Q: What does ωB97M(2)//PBE0-D3(BJ) give for the gas-phase reaction MoCp(allyl)(CO)2 + NH3 → Mo(allyl)(NH2)(CO)2 + CpH (remark: not checked against measurements; the barrier from the reactants' complex may be much higher)?
A: The ΔH^‡ at 298 K for one step, referenced to isolated reactants is 232.4 kJ/mol.

Task: estimate the ωB97M-V//ωB97X-D3(BJ) result for the gas-phase silylation reaction SiH2Cl2 + Si2H6 → SiH3SiH2Cl + SiH3Cl (remark: not checked against measurements).
Answer: ΔH‡ (298 K, singlet path, vs. separated reactants) 226.9 kJ/mol

Task: estimate the PBE0-D3(BJ) result for the gas-phase reaction TeH(SMe) → Te + MeSH (remark: not checked against measurements; the saddle lies below the separated products; the products need a change of spin).
Answer: enthalpy of activation at 298 K (one step) 117.3 kJ/mol and ΔS‡ (298 K, 1 bar), one step -5 J/(mol K)

Task: estimate the r²SCAN-D4//PBE0-D3(BJ) result for the gas-phase reaction Sn(NEt2)4 → Sn(NHEt)(NEt2)3 + C2H4 (remark: not checked against measurements).
Answer: enthalpy of activation at 298 K (one step) 245.9 kJ/mol

Q: What does PBE0-D3(BJ)//ωB97X-D3(BJ) give for the gas-phase oxygen transfer RhCp + N2O → RhOCp + N2 (remark: the same calculation in ωB97M-V missed its lab check on activation energies)?
A: The enthalpic barrier at 298 K from infinitely separated reactants along the triplet reaction path is -23.0 kJ/mol.

Q: What does RPBE//PBE0-D3(BJ) give for the gas-phase reaction Al(CH3CH(CH3)O)Cl2 → Al(CH3)Cl2 + CH3CHO (remark: the same calculation in ωB97M-V missed its lab check on main-group barriers)?
A: The activation enthalpy at 298 K (one step) is 121.7 kJ/mol.

Q: What does r²SCAN-D4//ωB97X-D3(BJ) give for the gas-phase protolysis SiH2I2 + HI → SiHI3 + H2 (remark: the same calculation in ωB97M-V missed its lab check on activation energies)?
A: The ΔH‡ (298 K, singlet path, vs. separated reactants) is 136.5 kJ/mol.

Task: estimate the PBE0-D3(BJ)//ωB97X-D3(BJ) result for the gas-phase reaction Ru(chd)(CO)2 + Si(CH3)(OSiH3)3 → Ru(Si(OSiH3)3)(CH3)(chd)(CO)2 (second reactant: a molecular model of a methyl; surface modeled: a low-k organosilicate; chd: 1,3-cyclohexadiene) (remark: not checked against measurements).
Answer: ΔH‡ (298 K, singlet path, vs. separated reactants) 33.6 kJ/mol

Task: estimate the PBE0-D3(BJ)//ωB97X-D3(BJ) result for the gas-phase silylation reaction Zn(CH3)2 + Si2H6 → Zn(SiH3)(CH3) + SiH3CH3 (remark: not checked against measurements).
Answer: ΔH‡ (298 K, singlet path, vs. separated reactants) 139.0 kJ/mol

Q: What does ωB97M-V//ωB97X-D3(BJ) give for the gas-phase reaction HfCp2Cl2 + SiH3NHSiH3 → Hf(N(SiH3)2)CpCl2 + CpH (second reactant: a molecular model of an imide bridge; surface modeled: silicon nitride) (remark: not checked against measurements)?
A: The ΔH‡ (298 K, singlet path, vs. separated reactants) is 122.1 kJ/mol.

Q: What does ωB97M-V//PBE0-D3(BJ) give for the gas-phase reaction Sn(NEtMe)4 + H2S → Sn(NEtMe)3(SH) + HNEtMe (remark: not checked against measurements; the reactants first form a complex; the barrier from the reactants' complex may be much higher)?
A: The ΔH^‡ at 298 K for one step, referenced to isolated reactants is -1.4 kJ/mol, the ΔG‡ (298 K, 1 bar), one step, relative to separated reactants is 46 kJ/mol, the ΔG‡ (500 K, 1 bar), one step, relative to separated reactants is 79 kJ/mol and the ΔG‡ (700 K, 1 bar), one step, relative to separated reactants is 112 kJ/mol.

Q: What does ωB97M-V//PBE0-D3(BJ) give for the gas-phase reaction Si(NHtBu)(OMe)3 → Si(NH2)(OMe)3 + Me2C=CH2 (remark: not checked against measurements)?
A: The enthalpy of activation at 298 K (one step) is 297.5 kJ/mol, the G_TS − G_reactants at 298 K and 1 bar, single step is 295 kJ/mol, the G_TS − G_reactants at 500 K and 1 bar, single step is 293 kJ/mol and the G_TS − G_reactants at 700 K and 1 bar, single step is 292 kJ/mol.